DFT results

crystal; case; method; remark; proportion of the CBM wavefunction residing on O [%]; minority-minus-majority spin splitting of the conduction band minimum (CBM) [eV]
GaAlAs2 (P-4m2) with O on 3.12% of the As sites (6.8×10²⁰ cm⁻³); ordered alloy, periodic array of neutral dopants, at the undoped r2SCAN lattice, site symmetry m, no spin-orbit coupling; TASK on r2SCAN geometries; "not checked against measurements; another form is close in energy, and other methods may prefer it"; 0.5; -0.067